Within PBE, Y3Au2 in P4/mbm is found to have a ΔE_f of -0.73 eV per atom.
Within r²SCAN+D4, NbBr2Cl2 in #2 is found to have a net magnetization of 0.00 Bohr magnetons per atom.